[r2SCAN meta-GGA] Fe4RhSi(001) surface (#123): work function = 4.81 eV
[r2SCAN meta-GGA] Sr9Pb3N2(01-11) surface (#164): work function = 2.65 eV
[r2SCAN meta-GGA] B2 titanium aluminide(110) surface: work function = 4.54 eV
[r2SCAN+rVV10] CaIn2Bi(111) surface (#123): work function = 3.84 eV
[r2SCAN meta-GGA] Nb6Si5(121) surface (#72): work function = 4.01 eV
[r2SCAN meta-GGA] Y2Fe12Co5(10-10) surface (#166): work function = 3.81 eV
[r2SCAN meta-GGA] Ti5O(310) surface (#15): work function = 3.34 eV
[r2SCAN+rVV10] YCu2Ge2 (I4/mmm), (103) surface: work function = 4.20 eV
[r2SCAN meta-GGA] Sc4Pt2In5(100) surface (#55): work function = 4.19 eV
[r2SCAN meta-GGA] discandium carbide(01-12) surface (#164): work function = 3.13 eV
[r2SCAN+rVV10] Pd3AgBi(11-3) surface (#11): work function = 4.61 eV
[r2SCAN+rVV10] Sc2AgSi2(201) surface (#127): work function = 4.17 eV
[r2SCAN meta-GGA] Ac5Pt2O12(11-2) surface (#12): work function = 4.61 eV
[r2SCAN+rVV10] Sr7Bi3O2(101) surface (#139): work function = 2.77 eV
[r2SCAN meta-GGA] ThMg(203) surface (#129): work function = 3.63 eV
[r2SCAN+rVV10] InSbTe3(001) surface (#10): work function = 5.24 eV